{"compound": "bare Co(0001)", "system": "ordered monolayer of the carboxylic acid C7H6O2 (R-COOH → RCOO* + ½ H2, R = phenyl), 3.17 molecules per nm², 1 per cell", "method": "r2SCAN+rVV10 on rev-vdW-DF2 geometries", "remark": "this kind of calculation missed its lab check; such changes were mostly too negative", "work function change upon coating [eV]": -1.57}